DFT results

Calculations on ordered Sr0.75Ca0.25S (Cmmm) with PBEsol yield a calculated energy band gap of 2.24 eV.
Calculations on LiScPb2O6 (R3) (-0.8% uniaxial strain along [11-20]) with DD-RSH-CAM+SOC yield a calculated lowest direct band-gap energy E_dir of 2.869 eV.
Calculations on Pt2AgAu5 (I4/mmm) (-2% strain applied along the [110] axis) with EAM (force field) yield a V/N of 16.3 Å3/atom.
With PBEsol, we obtain for ordered Sn0.25Si0.75 (Cmcm) ((100)-plane biaxial strain: -2.25%, cell clamped out of plane) an electronic DOS in a window of about ±0.2 eV centered on the Fermi energy of 0.217 states/eV per atom and a ⟨σ∥⟩ (tension positive) of -3.733 GPa.